Simulation summary

1. alpha-Si3N4 [P31c], C substituting for N (site 2 of 4), 1 in 16: PBE+D3(BJ) (remark: doubtful) M_tot per cell 0.500 Bohr magnetons, highest spin moment of any atom 0.117 Bohr magnetons
2. HfSiC₂ [R3m], P dopant on a C site (next to 3 Hf and 1 Si), +2.25% biaxial strain in the (0001) plane (indexed on the ordered cell), 7.14% P doping: r²SCAN M_tot per cell 1 Bohr magnetons, highest spin moment of any atom 0.051 Bohr magnetons
3. La₃AgSiS₇ [P6₃], P dopant on a S site (site 1 of 3), dopant: P, 3.57%: PBE M_tot per cell 1.002 Bohr magnetons, highest spin moment of any atom 0.244 Bohr magnetons
4. Mg₃ZnO₄ [Pmm2], N dopant on an O site (site 4 of 4), 1/16 substitution: HSE06 (remark: doubtful) M_tot per cell 0.251 Bohr magnetons, highest spin moment of any atom 0.086 Bohr magnetons